Simulation summary

We ran rVV10 on CuOF in Pna21 (remark: doubtful) and found that its heat of formation is -0.93 eV/atom.
We ran GGA-PBEsol on YSeO3F in P-1 and found that its heat of formation is -2.45 eV/atom.